clean (111) surface of iridium, adsorbed product of the step MoO2Cl* → MoO2* + Cl* (earlier: MoO2Cl2 dissociates at its bond to Cl), coverage 0.98 per nm² by r2SCAN on r2SCAN+rVV10 geometries (remark: the product may have lower forms) → work function after adsorption 5.74 eV